NaGaSe₂ (sodium gallium selenide) in Pna2₁, no. 33 by r2SCAN+rVV10 => volume per atom 25 Å³ per atom
YCo₄Si (yttrium cobalt silicide) in Cmmm, no. 65 by DFT (r2SCAN) => volume per atom 14 Å³ per atom